Calculated properties

When Au2InSb (R-3m) is calculated with r2SCAN meta-GGA, the permittivity at 633 nm (ε1) is -23 and the permittivity at 633 nm (ε2) is 18. We ran r2SCAN meta-GGA on Ca3GaAlSn2 (Imm2) and found that its permittivity at 633 nm (ε1) is 14 and its permittivity at 633 nm (ε2) is 18. We ran r2SCAN meta-GGA on Ca3Mg5 (Cmmm) and found that its permittivity at 633 nm (ε1) is -11 and its permittivity at 633 nm (ε2) is 9.5. We ran r2SCAN+rVV10 on TlMo3Se3 (P63/m) and found that its permittivity at 633 nm (ε1) is 20 and its permittivity at 633 nm (ε2) is 4.6. When Y5AlS4 (I4/m) is calculated with r2SCAN meta-GGA, the permittivity at 633 nm (ε1) is -1.2 and the permittivity at 633 nm (ε2) is 9.6. We ran r2SCAN meta-GGA on ZrVAl6 (P4/mmm) and found that its permittivity at 633 nm (ε1) is 17 and its permittivity at 633 nm (ε2) is 21. We ran r2SCAN meta-GGA on UCo3B2 (P6/mmm) and found that its permittivity at 633 nm (ε1) is 2.0 and its permittivity at 633 nm (ε2) is 27. We ran r2SCAN meta-GGA on ScZr4N4 (I4/m) and found that its permittivity at 633 nm (ε1) is -11 and its permittivity at 633 nm (ε2) is 22.